D022 Al3Ti(112) / 7 atomic planes of N-terminated rock-salt TiN(111) / D022 Al3Ti(112) junction, listed from the bottom up, matched at 3:10:3 surface cells, strained by up to 2.9%, each crystal's close-packed rows turned from the last one's by 28° then 28°, the two leads aligned / r2SCAN (remark: an idealized interface; a lower structure may exist) / interlayer spacing (between the TiN and the upper Al3Ti): 1.03 Å / shortest N-Al distance (between the TiN and the upper Al3Ti): 1.93 Å / shortest N-Ti distance (between the TiN and the upper Al3Ti): 1.98 Å / shortest Ti-Al distance (between the TiN and the upper Al3Ti): 2.84 Å / shortest Ti-Ti distance (between the TiN and the upper Al3Ti): 2.88 Å